Calculated properties

Calculations on molecular O2 at an interstitial site in a-InGaZnO4 with a reduced density of 5.53 g/cm³ (at a site beside a void where it rests at charge 0 as a triplet O2 molecule, with O bonded to no metal, and O bonded to no metal) with HSE06 (relaxed in HSE06) (remark: a learned potential made the glass; not checked against measurements, and a related check on crystals missed; one site in one model; includes a lasting rearrangement of the glass) yield an effective correlation energy U of -0.15 eV.